compound	system	theory	remark	result
bare amorphous InGaZnO4	surface Ga atom (bonded to 3 O, and to F of the adsorbate; 1.7 Å below the adsorbate-free surface's top heavy atom; one of 2 alike) beside reacted NF3 (split into NO (with O from the slab, on O), F (on In and Zn) and 2 × F (on Ga)), coverage 0.86 per nm²	r2SCAN ΔSCF on r2SCAN+rVV10 geometries	its lab check passed, but had no case like this; one small patch, and a learned potential made the glass; other products may be lower	XPS chemical shift of Ga 2p3/2 from the substrate component -0.12 eV; Ga 2p3/2 core-level shift excluding final-state screening, relative to the same line of the substrate -0.61 eV; Ga 2p3/2 final-state shift vs. the substrate line 0.49 eV
Al/Nb co-substituted HfO2 (monoclinic, P21/c) with cation fractions of 3.12% and 3.12%, respectively	relaxed lattice parameters and positions (zero stress), one Hf30AlNbO64 SQS, no configurational averaging	r2SCAN+rVV10	-	mean Born charge of aluminum 3.50 e; mean Born charge of hafnium 5.14 e; mean Born charge of niobium 6.09 e; mean Born charge of oxygen -2.56 e
aqueous cleavage of the Si-H bond of Si(OSiH3)3-H (a cluster model of silicon's native oxide) by HO2⁻ (keeping its O-O bond)	microsolvated by 3 extra waters, 1 mol/L etchant, associative route	r2SCAN-D4/SMD//B3LYP-D4	this method missed its lab check	reactant-complex free energy at 25 °C, referenced to the free reactants 25.1 kJ mol⁻¹; Gibbs free energy of the first transition state (Si-O bond formation) relative to the separated reactants at 25 °C 36.1 kJ mol⁻¹; Gibbs free energy change for forming the intermediate adduct from the separated reactants at 25 °C -1.9 kJ mol⁻¹; free energy of the second transition state (Si–H bond breaking and hydrogen transfer) with respect to the isolated reactants at 25 °C 32.0 kJ mol⁻¹; Gibbs free energy change from the separated reactants to the product complex at 25 °C -76.5 kJ mol⁻¹
Zn-doped stepped Mo(321) (one dopant atom on the Mo site 2.3 Å below the surface)	-	BEEF-vdW on rescaled rev-vdW-DF2 geometries	the same calculation in rev-vdW-DF2 missed its lab check on pure metals	reaction energy ΔE for host + Zn(s) → Zn-substituted host + Mo(s) 0.66 eV; ΔE_seg (this site minus the equivalent site at 4.0 Å depth) 0.11 eV